DFT results

The reaction Si2Cl6 → Si2Cl3* + Cl* + Cl* + Cl* (in which further bonds part too) on bare tungsten(110) (supercell area 1.13 nm², p$_{gas}$ = 10 Pa) was studied in transition-state theory on rev-vdW-DF2//r2SCAN+rVV10 (remark: this method missed its lab check on sticking probabilities; a lower, reacted state exists; other bonds change too), where its log10 of the site-normalized net reaction rate in s⁻¹ at 150 °C, with competing channels neglected equals 4.1, its log10 of the site-normalized net reaction rate in s⁻¹ at 250 °C, with competing channels neglected equals 3.7, its log10 of the site-normalized net reaction rate in s⁻¹ at 350 °C, with competing channels neglected equals 3.1 and its log10 of the site-normalized net reaction rate in s⁻¹ at 450 °C, with competing channels neglected equals 2.6. The reaction SiMe3(NMe2) → SiC5H15N(H)* (in which the surface's O-H bond parts, with what it took from the surface in brackets; SiMe3(NMe2) = (dimethylamino)trimethylsilane) on native-oxide model for ruthenium consisting of a disordered RuO$_2$ layer on Ru(0001) with 3.8 OH per square nanometre (supercell area 1.57 nm², p$_{gas}$ = 10 Pa) was studied in transition-state theory on optB88-vdW//r2SCAN+rVV10 (remark: r2SCAN+rVV10 missed its lab check on sticking probabilities; includes a change of the surface's moments; includes a rearrangement of the surface; its electronic state is in doubt; no saddle was found; one patch of a glass that a learned potential made; the product can fall back, so it assumes a further step that takes 1 s), where its log10 of the site-normalized net reaction rate in s⁻¹ at 150 °C, with competing channels neglected equals 2.9, its log10 of the site-normalized net reaction rate in s⁻¹ at 250 °C, with competing channels neglected equals 0.3, its log10 of the site-normalized net reaction rate in s⁻¹ at 350 °C, with competing channels neglected equals -1.9 and its log10 of the site-normalized net reaction rate in s⁻¹ at 450 °C, with competing channels neglected equals -3.5. Within transition-state theory on r2SCAN+rVV10, the reaction [C3H7O]* + HfCp(NMe2)3 → NMe2* + [C3H7O]Hf(C5H5)(NMe2)2 (HfCp(NMe2)3 = (cyclopentadienyl)tris(dimethylamido)hafnium) at a full inhibitor layer of isopropanol (bound by iPrOH + OH* → C3H7O* + H2O; 5.0 per nm²) on amorphous HfO$_2$ film surface with an areal OH density of 6.7/nm² (supercell area 1.19 nm², p$_{gas}$ = 10 Pa) (remark: not checked against measurements; from a constrained structure, not a true saddle; one patch of a glass that a learned potential made; the final products' energy is unknown; with estimated vibrations) is found to have a log10 of the site-normalized net reaction rate in s⁻¹ at 150 °C, with competing channels neglected of -57.3, a log10 of the site-normalized net reaction rate in s⁻¹ at 250 °C, with competing channels neglected of -47.7 and a log10 of the site-normalized net reaction rate in s⁻¹ at 350 °C, with competing channels neglected of -41.2. Within transition-state theory on HSE06-D3(BJ)//r2SCAN+rVV10, the reaction O-H* + MoCl5 → O-MoCl4* + HCl at a full inhibitor layer of acetylacetone (enol) (bound by Hacac + OH* → C5H7O2* + H2O; 2.0 per nm²), less one molecule per cell, on amorphous TiO$_2$ film surface with an areal OH density of 4.1/nm² (supercell area 1.46 nm², p$_{gas}$ = 10 Pa) (remark: not checked against measurements; one patch of a glass that a learned potential made; with estimated vibrations) is found to have a log10 of the site-normalized net reaction rate in s⁻¹ at 250 °C, with competing channels neglected of 4.1, a log10 of the site-normalized net reaction rate in s⁻¹ at 400 °C, with competing channels neglected of 4.1 and a log10 of the site-normalized net reaction rate in s⁻¹ at 550 °C, with competing channels neglected of 4.0. The reaction N-H* + HfCp(NMe2)3 → N-Hf(C5H5)(NMe2)2* + HNMe2 (HfCp(NMe2)3 = (cyclopentadienyl)tris(dimethylamido)hafnium) at a full inhibitor layer of butyltrihydroxysilane (bound by Si(nBu)(OH)3 + NH2* → SiC4H11O3* + NH3; 3.4 per nm²), less one molecule per cell, on amorphous Si3N4 with 4.3 NH2 and 4.3 NH per nm² (1.16 nm² cell, gas at 10 Pa) was studied in transition-state theory on HSE06-D3(BJ)//r2SCAN+rVV10 (remark: not checked against measurements; an unconfirmed saddle; its edge-sharing tetrahedra may be unusually reactive; one patch of a glass that a learned potential made; the reference layer relaxed to a lower form; the slab has a lower form; with estimated vibrations), where its log10 of the site-normalized net reaction rate in s⁻¹ at 150 °C, with competing channels neglected equals -19.9, its log10 of the site-normalized net reaction rate in s⁻¹ at 250 °C, with competing channels neglected equals -16.9 and its log10 of the site-normalized net reaction rate in s⁻¹ at 350 °C, with competing channels neglected equals -14.9. Within transition-state theory on optB88-vdW//r2SCAN+rVV10, the reaction [C6H5N]H* + MoCl5 → [C6H5N]MoCl4* + HCl at a full inhibitor layer of aniline (bound by aniline → C6H6N* + H*; 1.4 per nm²), less one molecule per cell, on SiO$_2$ (amorphous, dried, strained exposed Si, 1.4 free OH/nm²) (supercell area 1.45 nm², p$_{gas}$ = 10 Pa) (remark: not checked against measurements; one patch of a glass that a learned potential made; the slab has a lower form; with estimated vibrations) is found to have a log10 of the site-normalized net reaction rate in s⁻¹ at 250 °C, with competing channels neglected of -9.3, a log10 of the site-normalized net reaction rate in s⁻¹ at 400 °C, with competing channels neglected of -7.3 and a log10 of the site-normalized net reaction rate in s⁻¹ at 550 °C, with competing channels neglected of -6.0. The reaction [C5H7O2]* + MoOF4 → F* + [C5H7O2]MoOF3* at a full inhibitor layer of acetylacetone (enol) (bound by Hacac → C5H7O2* + ½ H2; 3.4 per nm²) on bare TiN(100) slab (supercell area 1.78 nm², p$_{gas}$ = 10 Pa) was studied in transition-state theory on optB88-vdW//r2SCAN+rVV10 (remark: not checked against measurements; each molecule is taken to wait as the bound ion; its electronic state is in doubt; the adsorbed precursor is ionized, so this holds only at about one per cell; the product can fall back, so it assumes a further step that takes 1 s; with estimated vibrations), where its log10 of the site-normalized net reaction rate in s⁻¹ at 250 °C, with competing channels neglected equals -10.0, its log10 of the site-normalized net reaction rate in s⁻¹ at 400 °C, with competing channels neglected equals -8.8 and its log10 of the site-normalized net reaction rate in s⁻¹ at 550 °C, with competing channels neglected equals -9.6. Within transition-state theory on r2SCAN+rVV10, the reaction Ge-H* + SiH2Cl2 → Ge-Cl* + SiH3Cl on Ge(100)-2×1:H, with a single H on every dimer atom (supercell area 1.28 nm², p$_{gas}$ = 10 Pa) (remark: this method missed its lab check on sticking probabilities) is found to have a log10 of the site-normalized net reaction rate in s⁻¹ at 150 °C, with competing channels neglected of -12.7, a log10 of the site-normalized net reaction rate in s⁻¹ at 250 °C, with competing channels neglected of -10.2, a log10 of the site-normalized net reaction rate in s⁻¹ at 350 °C, with competing channels neglected of -8.4 and a log10 of the site-normalized net reaction rate in s⁻¹ at 450 °C, with competing channels neglected of -7.1. Within transition-state theory on optB88-vdW//r2SCAN+rVV10, the reaction [C5H7O2]* + Mo(C6H6)2 → [C5H7O2]Mo(C6H6)* + C6H6 at a full inhibitor layer of acetylacetone (enol) (bound by Hacac → C5H7O2* + ½ H2; 3.3 per nm²), less one molecule per cell, on bare molybdenum(110) (supercell area 1.54 nm², p$_{gas}$ = 10 Pa) (remark: not checked against measurements; a structure isn't fully relaxed; from a constrained structure, not a true saddle; other bonds change too; the constraint may raise the top; with estimated vibrations) is found to have a log10 of the site-normalized net reaction rate in s⁻¹ at 150 °C, with competing channels neglected of -17.1, a log10 of the site-normalized net reaction rate in s⁻¹ at 250 °C, with competing channels neglected of -14.0 and a log10 of the site-normalized net reaction rate in s⁻¹ at 350 °C, with competing channels neglected of -11.9. The reaction RuCp2 → C10H9Ru* + H* (by C-H scission; RuCp2 = bis(cyclopentadienyl)ruthenium) at a full inhibitor layer of ethanol (bound by EtOH → C2H5O* + ½ H2; 4.7 per nm²), less one molecule per cell, on bare copper(111) (supercell area 1.48 nm², p$_{gas}$ = 10 Pa) was studied in transition-state theory on r2SCAN+rVV10 (remark: not checked against measurements; an unconfirmed saddle; assumes that the H is carried off; the inhibitors move aside, over an unknown barrier; with estimated vibrations), where its log10 of the site-normalized net reaction rate in s⁻¹ at 150 °C, with competing channels neglected equals -9.9, its log10 of the site-normalized net reaction rate in s⁻¹ at 250 °C, with competing channels neglected equals -8.0 and its log10 of the site-normalized net reaction rate in s⁻¹ at 350 °C, with competing channels neglected equals -6.6. The reaction HfCl4 → HfCl3* + Cl* on pristine amorphous Al$_2$O$_3$ (supercell area 1.11 nm², p$_{gas}$ = 10 Pa) was studied in transition-state theory on r2SCAN+rVV10 (remark: this method missed its lab check on sticking probabilities; one patch of a glass that a learned potential made; the product can fall back, so it assumes a further step that takes 1 s), where its log10 of the site-normalized net reaction rate in s⁻¹ at 150 °C, with competing channels neglected equals 2.1, its log10 of the site-normalized net reaction rate in s⁻¹ at 250 °C, with competing channels neglected equals 1.7, its log10 of the site-normalized net reaction rate in s⁻¹ at 350 °C, with competing channels neglected equals 1.5 and its log10 of the site-normalized net reaction rate in s⁻¹ at 450 °C, with competing channels neglected equals 1.3. The reaction O-[C3H9Si]* + MoO2Cl2 → O-MoOCl2(O[C3H9Si])* at a full inhibitor layer of (dimethylamino)trimethylsilane (bound by SiMe3(NMe2) + H* → SiC3H9* + C2H7N; 2.7 per nm²), less one molecule per cell, on amorphous WO$_3$, OH coverage 4.1 nm⁻² (native WOx model) (supercell area 1.46 nm², p$_{gas}$ = 10 Pa) was studied in transition-state theory on HSE06-D3(BJ)//r2SCAN+rVV10 (remark: not checked against measurements; one patch of a glass that a learned potential made; the product can fall back, so it assumes a further step that takes 1 s; with estimated vibrations), where its log10 of the site-normalized net reaction rate in s⁻¹ at 250 °C, with competing channels neglected equals -9.9, its log10 of the site-normalized net reaction rate in s⁻¹ at 400 °C, with competing channels neglected equals -10.5 and its log10 of the site-normalized net reaction rate in s⁻¹ at 550 °C, with competing channels neglected equals -11.3. The reaction Hf(NEtMe)4 → Hf(NEtMe)3* + NEtMe* (Hf(NEtMe)4 = tetrakis(ethylmethylamido)hafnium) at a full inhibitor layer of butylphosphonic acid (bound by BuPO3H2 → PC4H10O3* + ½ H2; 5.7 per nm²), less one molecule per cell, on bare ruthenium(0001) (supercell area 1.57 nm², p$_{gas}$ = 10 Pa) was studied in transition-state theory on rev-vdW-DF2//r2SCAN+rVV10 (remark: not checked against measurements; a surface atom is drawn up, over an unknown barrier; from a constrained structure, not a true saddle; the final products' energy is unknown; the reference layer relaxed to a lower form; with estimated vibrations), where its log10 of the site-normalized net reaction rate in s⁻¹ at 150 °C, with competing channels neglected equals -81.0, its log10 of the site-normalized net reaction rate in s⁻¹ at 250 °C, with competing channels neglected equals -66.9 and its log10 of the site-normalized net reaction rate in s⁻¹ at 350 °C, with competing channels neglected equals -57.2. The reaction O-H* + Hf(NO3)4 → O-Hf(NO3)3* + HNO3 on Cu$_2$O(100) slab with 5.6 bridge-bonded OH per nm² (native Cu oxide model) (supercell area 1.43 nm², p$_{gas}$ = 10 Pa) was studied in transition-state theory on optB88-vdW//r2SCAN+rVV10 (remark: r2SCAN+rVV10 missed its lab check on sticking probabilities), where its log10 of the site-normalized net reaction rate in s⁻¹ at 150 °C, with competing channels neglected equals 4.1, its log10 of the site-normalized net reaction rate in s⁻¹ at 250 °C, with competing channels neglected equals 4.0, its log10 of the site-normalized net reaction rate in s⁻¹ at 350 °C, with competing channels neglected equals 4.0 and its log10 of the site-normalized net reaction rate in s⁻¹ at 450 °C, with competing channels neglected equals 4.0. Within transition-state theory on HSE06-D3(BJ)//r2SCAN+rVV10, the reaction Si-H* + Mo(C6H6)2 → Si-Mo(C6H6)(C6H6·H)* on Si(100)-2×1:H, with a single H on every dimer atom (supercell area 1.18 nm², p$_{gas}$ = 10 Pa) (remark: r2SCAN+rVV10 missed its lab check on sticking probabilities; a lower path may exist; a structure isn't fully relaxed; with estimated vibrations) is found to have a log10 of the site-normalized net reaction rate in s⁻¹ at 150 °C, with competing channels neglected of -17.0, a log10 of the site-normalized net reaction rate in s⁻¹ at 250 °C, with competing channels neglected of -13.6, a log10 of the site-normalized net reaction rate in s⁻¹ at 350 °C, with competing channels neglected of -11.2 and a log10 of the site-normalized net reaction rate in s⁻¹ at 450 °C, with competing channels neglected of -9.6. Within transition-state theory on rev-vdW-DF2//r2SCAN+rVV10, the reaction HfCl4 → HfCl3* + Cl* at a full inhibitor layer of acetic acid (bound by AcOH → C2H3O2* + ½ H2; 7.2 per nm²), less one molecule per cell, on bare platinum(111) (supercell area 1.67 nm², p$_{gas}$ = 10 Pa) (remark: not checked against measurements; an inhibitor lifts off the surface, over an unknown barrier; includes a rearrangement of the surface; the inhibitors move aside, over an unknown barrier; the product can fall back, so it assumes a further step that takes 1 s; with estimated vibrations) is found to have a log10 of the site-normalized net reaction rate in s⁻¹ at 150 °C, with competing channels neglected of 1.8, a log10 of the site-normalized net reaction rate in s⁻¹ at 250 °C, with competing channels neglected of -0.9 and a log10 of the site-normalized net reaction rate in s⁻¹ at 350 °C, with competing channels neglected of -2.7. Within transition-state theory on rev-vdW-DF2//r2SCAN+rVV10, the reaction C6H6N* + H* → aniline at a full inhibitor layer of aniline (bound by aniline + OH* → C6H6N* + H2O; 2.7 per nm²) on amorphous MoO$_3$ with an OH density of 4.1 nm⁻², as a model of native Mo oxide (cell footprint 1.46 nm²) (remark: r2SCAN+rVV10 missed its lab check on layers' densities and losses; a structure isn't fully relaxed; from a constrained structure, not a true saddle; one patch of a glass that a learned potential made; the loss may only thin the layer; with estimated vibrations) is found to have a log10 of the site-normalized net reaction rate in s⁻¹ at 150 °C, with competing channels neglected of 6.4, a log10 of the site-normalized net reaction rate in s⁻¹ at 250 °C, with competing channels neglected of 7.8, a log10 of the site-normalized net reaction rate in s⁻¹ at 350 °C, with competing channels neglected of 8.7 and a log10 of the site-normalized net reaction rate in s⁻¹ at 450 °C, with competing channels neglected of 9.4.